{"formula": "clean Cu(111) surface versus an a-Ta2O5 surface with 4.7 OH groups per nm²", "case": "initial uptake of HfCl4 after the inhibitor trimethoxy(propyl)silane (100 Pa; a layer with a one-molecule gap in each cell wherever it stays), precursor at 10 Pa", "xc": "transition-state theory on rev-vdW-DF2//r2SCAN+rVV10 (no better than guessing on published processes)", "remark": "this method missed its lab check on sticking probabilities; first steps on ideal surfaces, not a film's selectivity; one patch of a glass that a learned potential made; the limits are for a further step that takes 1 s or no time; the slab has a lower form; this approach missed its lab check on selectivity; uptake on Ta2O5 may be too high", "lower limit of log10 r_uptake(Cu(111)) − log10 r_uptake(Ta2O5) at 150 °C": -8.8, "lower limit of log10 r_uptake(Cu(111)) − log10 r_uptake(Ta2O5) at 250 °C": -10.2, "upper limit of the log10 uptake-rate ratio Cu(111)/Ta2O5 at 150 °C": 0.0, "upper limit of the log10 uptake-rate ratio Cu(111)/Ta2O5 at 250 °C": 0.0}